When ordered Ge₀.₅Si₀.₅O₂ [#4] is calculated with AM05 (remark: doubtful), the hole effective mass mh* harmonically averaged over directions is 2.529 m_e. We ran PBE on ZnAl₆SnN₈ [#6] (-3% uniaxial strain along [010]) and found that its hole effective mass mh* harmonically averaged over directions is 0.697 m_e, its E_strained − E_unstrained is 9.293 meV/atom and its σ (uniaxial, tension positive) is -8.751 GPa. We ran PBEsol on CsInS2 [I4/mcm] and found that its hole effective mass mh* harmonically averaged over directions is 0.688 m_e, its GH is 12.86 GPa, its aggregate Young's modulus Y (VRH) is 32.71 GPa, its elastic stiffness constant C11 is 41.79 GPa and its elastic stiffness constant C12 is 9.17 GPa. We ran PBEsol on alpha-Ga₄GeO₈ (+4.5% shear strain between [010] and [001]) and found that its hole effective mass mh* harmonically averaged over directions is 2.963 m_e, its E_strained − E_unstrained is 5.804 meV/atom and its σ_shear is 3.756 GPa. We ran PBE on GeSi3O8 [C2/m] (-1% biaxial strain in the (010) plane) and found that its hole effective mass mh* harmonically averaged over directions is 1.272 m_e, its E_strained − E_unstrained is 2.383 meV/atom and its average in-plane stress (tensile positive) is -4.457 GPa. We ran GLLB-SC on GaAlP2 [P3m1] (+1% uniaxial strain along [0001], other dimensions held) and found that its hole effective mass mh* harmonically averaged over directions is 0.357 m_e. When ordered GaP₀.₂₅As₀.₇₅ [#8] is calculated with AM05, the hole effective mass mh* harmonically averaged over directions is 0.069 m_e. We ran PBE on InScAl2N4 [P-42m] (remark: doubtful) and found that its hole effective mass mh* harmonically averaged over directions is 1.792 m_e. When WMoSSe3 [P3m1] (+4.5% shear strain between [1-100] and [11-20]) is calculated with GFN1-xTB (tight binding), the hole effective mass mh* harmonically averaged over directions is 0.692 m_e, the E_strained − E_unstrained is 7.784 meV/atom and the σ_shear is 2.950 GPa. When a 2D slab of molybdenum disulphide is calculated with PBEsol, the hole effective mass mh* harmonically averaged over directions is 0.562 m_e. We ran GLLB-SC on a 2D slab of ordered InTe₀.₅Se₀.₃₇₅S₀.₁₂₅ (+3% biaxial strain in its plane) and found that its hole effective mass mh* harmonically averaged over directions is 2.076 m_e. We ran PBE on sodium bromide [#63] and found that its hole effective mass mh* harmonically averaged over directions is 1.311 m_e. Experiment gives ZnO (wurtzite, P63mc) a hole mass of 0.59 m_e. We ran GLLB-SC on rocksalt zinc oxide [#225] (remark: doubtful) and found that its hole effective mass mh* harmonically averaged over directions is 0.975 m_e. We ran PBE on aluminium fluoride [#167] (on the lattice of RhF3) (remark: doubtful) and found that its hole effective mass mh* harmonically averaged over directions is 2.788 m_e. We ran LDA (VWN) on ordered MoSe₁.₅Te₀.₅ [#156] and found that its hole effective mass mh* harmonically averaged over directions is 1.183 m_e. We ran vdW-DF-C09 on Cd5S4Se [R3m] (at 6 GPa) and found that its hole effective mass mh* harmonically averaged over directions is 0.342 m_e. When marcasite FeS2 [Pnnm] (+1% biaxial strain in the (001) plane) is calculated with PBEsol (remark: doubtful), the hole effective mass mh* harmonically averaged over directions is 0.856 m_e. We ran PBE on MgSiV2O8 [Amm2] and found that its hole effective mass mh* harmonically averaged over directions is 2.526 m_e. When ScGa₂AlO₆ [#146] is calculated with WC (remark: doubtful), the hole effective mass mh* harmonically averaged over directions is 2.034 m_e. We ran PBEsol+D3 on ordered Sn₀.₂₅Ge₀.₂₅Si₀.₅O₂ [#35] (+1.6% biaxial strain in the (100) plane) and found that its hole effective mass mh* harmonically averaged over directions is 1.422 m_e. When InGaO₃ [#161] (+3.6% shear strain between [1-100] and [11-20]) is calculated with PBEsol (remark: doubtful), the hole effective mass mh* harmonically averaged over directions is 1.454 m_e. When ScGe₂SbTe₅ [#156] (+1.5% biaxial strain in the (0001) plane) is calculated with GLLB-SC, the hole effective mass mh* harmonically averaged over directions is 0.137 m_e. When ordered K₁.₅Na₀.₅TeO₃ [#147] (-1.2% biaxial strain in the (0001) plane) is calculated with PBEsol, the hole effective mass mh* harmonically averaged over directions is 1.965 m_e, the E_strained − E_unstrained is 1.569 meV/atom and the average in-plane stress (tensile positive) is -1.043 GPa. We ran PBE on Ga₆AlP₇ [#160] (+3% uniaxial strain along [11-20], other dimensions held) and found that its hole effective mass mh* harmonically averaged over directions is 0.207 m_e, its E_strained − E_unstrained is 8.204 meV/atom and its σ (uniaxial, tension positive) is 4.249 GPa. We ran PBEsol on La₂ScAlO₆ [#87] (+1.6% biaxial strain in the (001) plane) (remark: doubtful) and found that its hole effective mass mh* harmonically averaged over directions is 1.064 m_e. We ran LDA on BaSrTi2O6 [P4/mmm] (-0.75% biaxial strain in the (001) plane) (remark: doubtful) and found that its hole effective mass mh* harmonically averaged over directions is 1.091 m_e. We ran PBE on polar orthorhombic zirconium dioxide (-3.6% biaxial strain in the (100) plane, other dimensions held) (remark: doubtful) and found that its hole effective mass mh* harmonically averaged over directions is 1.739 m_e. We ran PBEsol on Y₂PbTiO₆ [#155] and found that its hole effective mass mh* harmonically averaged over directions is 4.364 m_e. When ordered Sn₀.₅Ge₀.₅O₂ [#82] is calculated with revPBE (remark: doubtful), the hole effective mass mh* harmonically averaged over directions is 7.394 m_e. We ran GFN1-xTB (tight binding) on Ti3SiO8 [P2/m] (-2.4% biaxial strain in the (001) plane) and found that its hole effective mass mh* harmonically averaged over directions is 0.975 m_e, its E_strained − E_unstrained is 10.88 meV/atom and its average in-plane stress (tensile positive) is -8.222 GPa. We ran PBEsol+D3(BJ) on ordered ZnS₀.₆Se₀.₄ [#160] (at 2 GPa) and found that its hole effective mass mh* harmonically averaged over directions is 0.361 m_e. We ran PBEsol on MgCdZnS3 [P3m1] and found that its hole effective mass mh* harmonically averaged over directions is 0.466 m_e, its GH is 21.11 GPa, its aggregate Young's modulus Y (VRH) is 57.11 GPa, its elastic stiffness constant C11 is 98.44 GPa and its elastic stiffness constant C12 is 49.18 GPa.